Calculated properties

compound	symmetry	system	theory	remark	result
o-hafnium dioxide	Pca2<sub>1</sub>, No. 29	complex formed by an interstitial hydrogen atom and hafnium-site yttrium, q = +1, S = 1/2, approximately C1 symmetry	hybrid DFT (HSE06)	the electron may be partly the host's own	N↑ − N↓ summed over all H atoms 0.00 electrons; N↑ − N↓ summed over all Hf atoms -0.04 electrons; N↑ − N↓ summed over all O atoms 1.04 electrons; N↑ − N↓ summed over all Y atoms 0.00 electrons
monoclinic zirconium oxide	-	oxygen-site selenium, charge +2, on the O site with 3 Zr at 2.05 to 2.16 Å, atom: Zr with 6 O at 2.02 to 2.18 Å and 1 Se at 2.96 Å, 2.3 Å from the defect	PBEsol ΔSCF on r2SCAN geometries	such values missed their lab check, which had only other elements	Zr 3d core-level shift relative to the perfect crystal 0.48 eV
surface reaction WO<sub>2</sub>Cl<sub>2</sub>(ads) + Si(CH<sub>3</sub>)<sub>3</sub>(ads) → WO<sub>2</sub>Cl(ads) + SiCl(CH<sub>3</sub>)<sub>3</sub>(ads) on W(110)	-	-	r2SCAN+rVV10//rev-vdW-DF2	the same calculation in rev-vdW-DF2 missed its lab check; a pose with a barely broken bond is lower; an earlier saddle may be higher	activation energy E<sub>a</sub> (reference: reactants adsorbed separately) 1.95 eV
aluminum vacancy near the Al<sub>2</sub>O<sub>3</sub>/Al<sub>0.25</sub>Ga<sub>0.75</sub>N(0001) interface	-	Al<sub>0.25</sub>Ga<sub>0.75</sub>N side of interface 1, the Ga-face (0001) of Al<sub>0.25</sub>Ga<sub>0.75</sub>N facing Al<sub>2</sub>O<sub>3</sub>, 3.4 Å in, 4 N neighbours	TASK	one site in one model; a broken-symmetry spin state; the same calculation in HSE06 missed its lab check	effective correlation energy U_eff at charge state 0 0.70 eV
CF<sub>2</sub> on the clean W-terminated WC(0001) surface	-	coverage 1.14 per nm², reacted: split into CF (on W) and F (on W), 1 C-F bond opened	vdW-DF2	the same calculation in r2SCAN+rVV10 missed its lab check; other products may be lower	reactive adsorption energy E<sub>ads</sub> vs. gas-phase adsorbate (more negative = stronger binding) -4.69 eV
amorphous phase of In-Ga-Zn-O with 3:1:1 cation stoichiometry	-	In atom (with a share of the trapped electrons; neighbours O at 2.17, 2.22, 2.26, 2.29 and 2.34 Å; nearest metal In at 2.86 Å; 1.82 Å from the defect) at an O vacancy with one H 2.8 Å away (charge -1; as H on metal; the missing O was bonded to 3 In; the metals nearest to the vacant site are In at 1.6 Å, In at 1.8 Å, In at 2.3 Å, In at 3.2 Å and Ga at 3.6 Å)	DFT (r2SCAN)	a learned potential made the glass; it may ionize in a larger cell; metals trap two of the electrons, and in HSE06 such forms are almost never as stable as charge +1	sphere-projected s population difference for the same atom (defective minus defect-free) 0.08
gas-phase silyl group transfer between In(CH<sub>3</sub>)<sub>3</sub> and Si<sub>2</sub>Cl<sub>6</sub> producing In(SiCl<sub>3</sub>)(CH<sub>3</sub>)<sub>2</sub> and SiCl<sub>3</sub>CH<sub>3</sub>	-	-	ωB97M-V//ωB97X-D3(BJ)	-	Eckart tunneling coefficient of the highest-lying transition state at 100 °C 1; Eckart tunneling coefficient of the highest-lying transition state at 200 °C 1; Eckart tunneling coefficient of the highest-lying transition state at 300 °C 1; Eckart tunneling coefficient of the highest-lying transition state at 400 °C 1
amorphous Ga-Zn-O with Ga:Zn = 1:2	-	O atom (bonded to 1 Ga and 3 Zn; 3.91 Å from the defect) at interstitial H (charge -1; as a hydroxyl; nearest metals Zn at 2.4 Å, Zn at 2.5 Å, Ga at 2.6 Å, Zn at 2.7 Å and Ga at 3.2 Å)	HSE06 on r2SCAN geometries	such values missed their lab check; a learned potential made the glass; the structure isn't a minimum in HSE06; metals trap two of the electrons, and in HSE06 such forms are almost never as stable as charge +1; includes a lasting rearrangement of the glass	¹⁷O quadrupolar coupling constant C_Q -1.98 MHz
β-silicon nitride	-	silicon-site osmium, charge -1, spin 1/2, about Cs symmetry, nucleus: N with 2 Si at 1.66 to 1.68 Å and 1 Os at 2.01 Å, 2.01 Å from the atom with the most spin, mean of 2 alike	hybrid DFT (HSE06)	-	local p-channel spin population (PAW-sphere projection) 0.027 electrons
amorphous phase of In-Ga-Zn-O with 5:1:3 cation stoichiometry	-	Zn atom (bonded to 4 O; 3.77 Å from the defect) at interstitial H (charge -1; as H on metal; nearest metals In at 2.0 Å, In at 2.0 Å, Zn at 2.6 Å, Zn at 3.0 Å and Ga at 3.2 Å)	DFT (r2SCAN)	such values missed their lab check; a learned potential made the glass; usually not the lowest form at this charge	C_Q(⁶⁷Zn) -14.7 MHz; quadrupolar asymmetry parameter η<sub>Q</sub> 0.75
amorphous Ga<sub>2</sub>O<sub>3</sub>	-	Ga atom (bonded to 5 O; 3.73 Å from the defect) at an O vacancy holding one H (charge +1; as H on metal; the missing O was bonded to 3 Ga; nearest metals Ga at 1.7 Å, Ga at 1.9 Å, Ga at 2.3 Å, Ga at 3.0 Å and Ga at 3.7 Å)	HSE06 on r2SCAN geometries	such values missed their lab check; a learned potential made the glass	quadrupole interaction constant C_Q of the ⁷¹Ga nucleus 18.5 MHz
fluorinated wurtzite ZnO(10-10), with 11.9 F per nm²	-	surface O atom (bonded to 4 Zn; 1.6 Å below the adsorbate-free surface's top heavy atom) beside intact adsorbed aniline, coverage 0.75 per nm²	r2SCAN ΔSCF on r2SCAN+rVV10 geometries	its lab check passed, but had no case like this; the surface is metastable, as it has a lower form; a bond of the surface opens	O 1s binding energy (referenced to the vacuum level of the adsorbate-free surface, calibrated to one measured line) 537.28 eV; O 1s BE shift from the substrate signal 0.11 eV; initial-state contribution to the O 1s core-level shift relative to the substrate peak -0.13 eV; core-hole screening contribution to the O 1s BE shift relative to the substrate signal 0.24 eV
TiO<sub>2</sub>:Sc,Li (rutile, 1 Sc_Ti + 1 Li_i in 16 f.u.)	-	most stable arrangement identified, P1 cell fully relaxed at 0 GPa	HSE06 on r2SCAN+rVV10 geometries	not checked against measurements; the rutile cell can't hold a distortion that may lower it	calculated energy gap 3.49 eV
breaking of the Si-O bond in a cluster model of SiO<sub>2</sub>, SiF<sub>3</sub>-OSi(OH)<sub>3</sub>, on reaction with H<sub>3</sub>PO<sub>4</sub> in the aqueous phase	-	1 M etchant, 6 more waters treated explicitly, associative channel	ωB97M-V/SMD//B3LYP-D4	this method missed its lab check	electronic energy of the entrance-channel complex relative to the separated-reactant asymptote -56.7 kJ mol⁻¹; ΔE<sub>el</sub> (separated reactants → INT1 adduct) -72.7 kJ mol⁻¹; electronic energy of the second transition state (formation of the Si–O bond) with respect to the isolated reactants -57.7 kJ mol⁻¹; electronic energy change on forming the second intermediate (an adduct) from the isolated reactants -86.4 kJ mol⁻¹; electronic energy of TS3 (H transfer) relative to the separated reactants -64.1 kJ mol⁻¹; ΔE(IM3, adduct) relative to separated reactants -74.1 kJ mol⁻¹
the gas-phase dissociative ionization e⁻ + Ru(CO)2(tBu-dad) → Ru(CO)(tBu-dad)⁺ (rearranged) + CO + 2 e⁻	-	tBu-dad: 1,4-di-tert-butyl-1,4-diazabutadiene	ωB97M-V//ωB97X-D3(BJ)	not checked against measurements; far from the other functionals; a ground state's spin is unsure	0 K thermochemical threshold energy 7.55 eV
alpha-Al2O3	R-3c	Mg on Al's site next to Mg on Al's site, in its lowest form at each charge	hybrid DFT (HSE06)	the supercell may bias an open shell's anisotropy; not checked against measurements	biaxial strain coefficient of the formation energy, (001) plane, tensile strain positive, charge state q = 0 -264 meV/%; minimum ∂E<sub>form</sub>/∂ε over orientations, uniaxial tension along [100] with lateral relaxation, charge state 0 -112 meV/%; highest slope of formation energy vs. tensile strain among defect orientations, uniaxial stress along [100], charge 0 -59 meV/%
diffusion of Ti within the plane of the Σ3 (112)/[1-10] symmetric tilt GB of FCC Rh	-	-	RPBE	the same calculation in r2SCAN missed its lab check	activation energy for migration of the Ti–vacancy pair on Rh sites along [1-10] 1.07 eV; activation energy for migration of the Ti–vacancy pair on Rh sites along [11-1] 1.11 eV; E<sub>m</sub>(Ti_i) along [1-10], interstitial or interstitialcy 0.53 eV; E<sub>m</sub>(Ti_i) along [11-1], interstitial or interstitialcy 0.87 eV
amorphous Si2N2O	-	reaction Si-N + CH3OH → Si-OCH3 + H-N of one molecule with one Si-N bond, at one 1.75 Å bond picked as typical, with the attacked Si bonded to 1 O and 3 N, and the leaving N to 3 Si at angles of 87° and 134° to the bond	PBE0-D3(BJ) on r2SCAN+rVV10 geometries	barely checked against measurements; a learned potential made the glass; other bonds change too; probably about 0.2 eV too low, to judge by coupled cluster on molecules; includes the molecule's move from another atom, where it may react more easily; the attacked bond doesn't fully break	E<sub>act</sub> with respect to the molecule's most favorable state next to the bond 3.47 eV
Zr-segregated Mo(110)/TiN(001) coincidence interface	-	Γ = 1/0.84 atoms/nm², 12:10 interface supercell, twisted by 26.2°, TiN lattice strained -1.9% and -4.1%	DFT-PBEsol	the same calculation in r2SCAN missed its lab check; an idealized interface, with no sites tried inside the TiN; the fracture surfaces are metastable	Rice-Wang ΔW<sub>sep</sub> per solute, solute retained on the cleaved TiN surface (< 0 embrittling) 3.88 eV
Ti–N bond scission by HCl(aq) in the TiF<sub>3</sub>-NH<sub>2</sub> cluster model of an oxidized Ti nitride surface	-	3 extra explicit H2O, [preassociated etchant] = 1 M, via initial coordination of the entering group to the metal	DLPNO-CCSD(T)/CBS//B3LYP-D4 plus ωB97M-V/SMD solvation	this method missed its lab check; the metal has fewer neighbors than in many solids, so may react far more easily than its film; the metal may hold too few waters; ωB97M-V's barriers on metals are below measured ones	Gibbs energy of activation at 25 °C taken as the largest increase from the reactants or any preceding minimum 66.4 kJ mol⁻¹; log10 of the Eyring rate constant per bond (s⁻¹) at 25 °C and 1 M preassociated etchant 1.2
Ga vacancy near the pseudomorphic Al<sub>0.25</sub>Ga<sub>0.75</sub>N/GaN(0001) interface	-	GaN side of interface 1, the Ga-face (0001) of GaN facing Al<sub>0.25</sub>Ga<sub>0.75</sub>N, 3.6 Å in, 4 N neighbours	hybrid DFT (HSE06)	one site in one model; a broken-symmetry spin state	total spin magnetization in charge state +1 0.00 μB; shortest N-N distance across the vacancy in charge state +1 3.60 Å; largest atomic Hirshfeld spin population, on N, charge state +1 0.76 μB
4H-silicon carbide	P6<sub>3</sub>mc, No. 186	complex formed by silicon-site magnesium and silicon-site germanium, hk configuration on Si sites, total magnetic moment 2 μ_B for q = 0 and 1 μ_B for q = -1	hybrid DFT (HSE06)	the pair isn't bound at some charges	ΔQ in the one-dimensional configuration coordinate diagram (0/-1) 0.71 amu^½ Å; peak atomic displacement for the 0/-1 charge-state pair 0.06 Å
Ru-on-Ru(10-15) thermal ALD with pulse sequence Ru(EtCp)(DMPD) (DER), O<sub>3</sub>, H<sub>2</sub>	-	doses: 10 Pa for 2 s then 100 Pa for 10 s then 100 Pa for 10 s, with 5 s purges, dmpd: 2,4-dimethylpentadienyl	a mean-field microkinetic model on optB88-vdW//rev-vdW-DF2 (worse than guessing on published processes)	this model missed its lab check; every site acts as a step edge in the model; the precursor already loosens a ligand as it lands; the model has no sink for the precursor's carbon, so any that stays limits growth; no growth of Ru; that may be false, as this functional puts deposition too far uphill	net per-cycle Ru growth at 100 °C 0.00 atoms/nm²
rock-salt magnesia	-	complex formed by magnesium-site scandium and magnesium-site scandium, charge 0, spin 1, about D2h symmetry, nucleus: O with 4 Mg at 2.00 to 2.15 Å and 2 Sc at 2.17 Å, 2.17 Å from the atom with the most spin, mean of 2 alike	r2SCAN on HSE06 geometries	-	C<sub>Q</sub>(¹⁷O) 0.92 MHz; site spin magnetisation (Voronoi-cell integration) 0.077 electrons
amorphous phase of In-Ga-Zn-O with 4:1:1 cation stoichiometry	-	O atom (bonded to 3 In and 1 Zn; 3.87 Å from the defect) at interstitial H (charge -1; as H on metal; nearest metals In at 1.8 Å, In at 3.1 Å, In at 3.4 Å, In at 3.5 Å and In at 3.5 Å)	HSE06 on r2SCAN geometries	such values missed their lab check; a learned potential made the glass; usually not the lowest form at this charge; the sign means little, as η is near 1	¹⁷O quadrupolar coupling constant C_Q -1.95 MHz
A-type lanthanum(III) oxide	-	interstitial zinc atom	G0W0@r2SCAN + r2SCAN relaxation energies	r2SCAN misplaces the host's 4f levels; a lower state may be missing; the host's gap may be too narrow; not converged with the cell's size; not checked against measurements	transition level ε(0/−) measured from the VBM 4.92 eV
tetragonal strontium titanium oxide	I4/mcm, No. 140	titanium-site palladium, spin state with total moment 0 μB for defect charge 0 and 1 μB for defect charge -1	DFT (r2SCAN)	depends on the cell's size; may include a distortion of the host itself; from an extrapolated curve; such barriers missed their lab check, and real ones can be far lower	E<sub>b</sub> (Marcus), electron capture, q = 0 0.06 eV; Marcus barrier for hole capture in charge state -1 0.14 eV
amorphous In-Ga-Zn oxide (In:Ga:Zn = 3:2:1)	-	O atom (bonded to 2 In and 1 Ga; 2.72 Å from the defect) at an O vacancy (charge +2; the missing O was bonded to 1 In and 2 Ga; nearest metals In at 2.3 Å, Ga at 2.3 Å, Ga at 2.4 Å, In at 2.9 Å and In at 3.4 Å)	DFT (r2SCAN)	not checked against measurements; a learned potential made the glass; includes a lasting rearrangement of the glass; without the cell's charged background, about 0.2 eV higher per unit of positive charge; with the core hole its sign may differ	initial-state O 1s core-level binding energy shift relative to the O average in the defect-free film -0.18 eV; initial-state oxygen 1s core-electron binding energy minus that of the same atom without the defect 0.07 eV
GaAlAs2 (P-4m2) with S on 6.25% of the As sites (1.4×10²¹ cm⁻³)	-	ordered alloy, periodic array of neutral dopants, at the undoped r2SCAN lattice, no spin-orbit coupling	TASK on r2SCAN geometries	the same calculation in HSE06 missed its lab check; the sampled k-points may miss some valleys	Fermi level relative to the valence band maximum 2.511 eV; conduction-electron optical mass m<sub>opt</sub> 0.400 mₑ; unscreened plasma energy ħω_p 2.17 eV
diamond-cubic germanium	-	complex formed by carbon on a lattice site and bismuth on a lattice site, most stable geometry for each charge state	DFT (r2SCAN)	-	transition level ε(0/−) measured from the VBM 0.38 eV; linear pressure coefficient of ε(0/-1) − E<sub>VBM</sub> 21 meV/GPa; d[E<sub>C</sub> − ε(0/-1)]/dP 25 meV/GPa
amorphous In-Ga-O with In:Ga = 1:5	-	O atom (neighbours Ga at 1.86 Å (which has 4 O), Ga at 1.87 Å (5 O), In at 2.05 Å (5 O); 3.35 Å from the defect) at an O vacancy (charge 0; the missing O was bonded to 1 In and 2 Ga; nearest metals Ga at 1.3 Å, Ga at 1.4 Å, In at 2.6 Å, Ga at 3.3 Å and In at 3.7 Å)	DFT (r2SCAN)	not checked against measurements; a learned potential made the glass; with the core hole its sign may differ	initial-state O 1s core-level binding energy shift relative to the O average in the defect-free film 0.14 eV; initial-state oxygen 1s core-electron binding energy minus that of the same atom without the defect -0.30 eV
cyclo[C(CH3)CH(SiI2)CHCHCH] adsorbed on Sc/Si-terminated ScSi(010) (axes c < a < b)	-	-	rev-vdW-DF2	some starts fell apart, so it may be short-lived	maximum Si–I bond distance in the adsorbate 2.80 Å